DFT results

When Bi on Si's site next to a vacancy of Si in diamond cubic Si (Fd-3m) (charge +1, spin 1, about Cs symmetry, nucleus: Si with 4 Si at 2.35 to 2.36 Å, 5.89 Å from the atom with the most spin, mean of 2 alike) is calculated with r2SCAN on HSE06 geometries (remark: the ground state is unsure; the isotropic part lacks core polarization), the A_iso(²⁹Si) is -5.77 MHz and the ²⁹Si anisotropic hyperfine parameter b (with A∥ = a + 2b) is -0.90 MHz.
We ran HSE06 on a pair made of a H interstitial defect and Ti incorporated on the Si sublattice in 4H-carborundum (P6_3mc, no. 186) (4H polytype, charge 0, spin 1/2, on the quasi-cubic site of Si, about Cs symmetry, nucleus: Si with 4 C at 1.88 to 1.91 Å, 3.39 Å from the atom with the most spin) (remark: this charge is never the stable one; the isotropic part lacks core polarization) and found that its A_iso(²⁹Si) is -14.8 MHz and its ²⁹Si anisotropic hyperfine parameter b (with A∥ = a + 2b) is -0.97 MHz.